- Al<sub>5</sub>GaPAs<sub>5</sub> (space group No. 25), Si<sub>P</sub> defect, 1 in 4: r²SCAN substitution energy 2.37 eV
- Hf<sub>3</sub>Sc<sub>2</sub>N<sub>4</sub> (space group No. 164): r2SCAN+D3(BJ)-ATM+SOC computed band gap 0.00 eV